Computed values

We ran r2SCAN molecular dynamics on the recoil ejection of W from the surface of H-modified W(110) (4.7 H nm⁻² added to the bare surface) (W kicked along the outward surface normal, bonded to the surface by 10 W-W and 2 W-H bonds, 1.11 Å beneath the topmost atom, 0.85 nm² supercell, T = 0 K) (remark: not checked against measurements; the free atom's calculated spin isn't the real one's) and found that its outward E_kin of W after escape (estimate for 11.54 eV recoil) is 0.33 eV and its outward E_kin of W after escape (estimate for 14.71 eV recoil) is 3.82 eV.